ScCuSe2 (P-421m) was studied in GAM (remark: without LO-TO splitting), where its highest Γ-point phonon frequency equals 213 1/cm.
Within r2SCAN meta-GGA, orthorhombic Cd1 Mg2 Pt3 Zn2 (Immm) (remark: without LO-TO splitting) is found to have a highest Γ-point phonon frequency of 278 1/cm.
Within r2SCAN meta-GGA, triclinic Cu1 F6 Sn1 (P-1) (remark: without LO-TO splitting) is found to have a highest Γ-point phonon frequency of 612 1/cm.
triclinic S3 Se1 Si1 Zn2 (P1) was studied in DFT (PBEsol) (remark: without LO-TO splitting), where its highest Γ-point phonon frequency equals 509 1/cm.
cubic Ag3 Na1 S4 Ti1 (P-43m) was studied in r2SCAN meta-GGA (remark: without LO-TO splitting), where its highest Γ-point phonon frequency equals 382 1/cm.
trigonal Al2 As3 In2 P1 (P3m1) was studied in DFT (PBEsol) (remark: without LO-TO splitting), where its highest Γ-point phonon frequency equals 419 1/cm.
Cs2BaCd2Se4 (C2/m) (+2.4% uniaxial strain along [100]) was studied in r2SCAN meta-GGA (remark: without LO-TO splitting), where its highest Γ-point phonon frequency equals 192 1/cm.
trigonal Al1 N6 Sc4 Y1 (P-3m1) was studied in DFT (PBEsol) (remark: without LO-TO splitting), where its highest Γ-point phonon frequency equals 660 1/cm.
tetragonal Hf1 Pd1 Pt1 Zn1 (I-4m2) was studied in DFT (PBEsol) (remark: without LO-TO splitting), where its highest Γ-point phonon frequency equals 188 1/cm.
monoclinic Br1 I1 In2 Se2 (Cm) was studied in PET-OMat-S+D3(BJ) (machine-learned potential) (remark: without LO-TO splitting), where its highest Γ-point phonon frequency equals 232 1/cm.
tetragonal Al1 Mg1 Ni2 (P4/mmm) (uniaxially strained by +0.75% along [110]) was studied in r2SCAN meta-GGA (remark: without LO-TO splitting), where its highest Γ-point phonon frequency equals 333 1/cm.
Within DFT (PBEsol), orthorhombic Mo2 Ni1 Pt1 (Pmmm) (remark: without LO-TO splitting) is found to have a highest Γ-point phonon frequency of 258 1/cm.
orthorhombic H4 K1 Rb2 Tl1 (Cmmm) was studied in HSE06 hybrid DFT (remark: without LO-TO splitting), where its highest Γ-point phonon frequency equals 794 1/cm.
ScNbO4 (C2/m) (+2.4% biaxial strain in the (001) plane, other dimensions held) was studied in HSE06 hybrid DFT (remark: without LO-TO splitting), where its highest Γ-point phonon frequency equals 862 1/cm.
Within HISS, cubic Co1 Zn1 (Pm-3m) (remark: doubtful; without LO-TO splitting) is found to have a highest Γ-point phonon frequency of 210 1/cm.
tetragonal Mo2 Ru1 Ti1 (I4/mmm) was studied in PET-MAD-S 1.6 (machine-learned potential) (remark: without LO-TO splitting), where its highest Γ-point phonon frequency equals 280 1/cm.
Ru2Co2Ni (P2/m) (-3% biaxial strain in the (001) plane, other dimensions held) was studied in DFT (PBEsol) (remark: without LO-TO splitting), where its highest Γ-point phonon frequency equals 308 1/cm.
rhombohedral Cd4 S2 Te3 Zn1 (R3m) was studied in r2SCAN meta-GGA (remark: without LO-TO splitting), where its highest Γ-point phonon frequency equals 305 1/cm.
CdZn3Se4 (P3m1) was studied in DFT (PBEsol) (remark: without LO-TO splitting), where its highest Γ-point phonon frequency equals 234 1/cm.
Within DFT (PBEsol), tetragonal Co1 Mn1 P2 Sr1 (I-4m2) (remark: without LO-TO splitting) is found to have a highest Γ-point phonon frequency of 434 1/cm.
Within HISS, orthorhombic Pb1 Ti1 (Cmcm) (remark: without LO-TO splitting) is found to have a highest Γ-point phonon frequency of 279 1/cm.
Within DFT (PBEsol), monoclinic O8 Pb1 Sn1 Sr1 Ti2 (Cm) (cell parameters taken from SrCaTi2SnO8) (remark: without LO-TO splitting) is found to have a highest Γ-point phonon frequency of 674 1/cm.
Within DFT (PBEsol), tetragonal As1 La1 O4 (I41/amd) (cell parameters taken from InAsO4) (remark: without LO-TO splitting) is found to have a highest Γ-point phonon frequency of 1013 1/cm.
Within HSE06 hybrid DFT, rock-salt TiC (Fm-3m) (remark: without LO-TO splitting) is found to have a highest Γ-point phonon frequency of 530 1/cm.
tetragonal Mg1 Pt1 Si1 (P4/nmm) was studied in DFT-LDA (remark: without LO-TO splitting), where its highest Γ-point phonon frequency equals 367 1/cm.
Within DFT (PBEsol), orthorhombic Co1 Zn1 Zr1 (Cmcm) (ε = +1.6% along [001], all other strain components zero) (remark: without LO-TO splitting) is found to have a highest Γ-point phonon frequency of 253 1/cm.
rhombohedral Se2 Ta1 (R-3m) ((0001) biaxial strain, ε = +2%) was studied in r2SCAN+D3(BJ) (remark: without LO-TO splitting), where its highest Γ-point phonon frequency equals 259 1/cm.
rhombohedral Ba2 Bi1 O6 Sc1 (R-3) was studied in r2SCAN meta-GGA (remark: doubtful; without LO-TO splitting), where its highest Γ-point phonon frequency equals 714 1/cm.
Within PET-OMat-S (machine-learned potential), InGa3AlN5 (R3m) (+1.6% biaxial strain in the (0001) plane) (remark: without LO-TO splitting) is found to have a highest Γ-point phonon frequency of 735 1/cm.
Within r2SCAN meta-GGA, tetragonal CsN3 (remark: without LO-TO splitting) is found to have a highest Γ-point phonon frequency of 2090 1/cm. Measurements on it find a highest zone-centre phonon of 2022 cm⁻¹ (azide antisymmetric stretch (nu3), infrared active).
Within r2SCAN meta-GGA, hexagonal O1 Ti1 (P-62m) (remark: without LO-TO splitting) is found to have a highest Γ-point phonon frequency of 590 1/cm.
Within HSE06 hybrid DFT, monoclinic Cd2 O5 Zn3 (Cm) (remark: without LO-TO splitting) is found to have a highest Γ-point phonon frequency of 551 1/cm.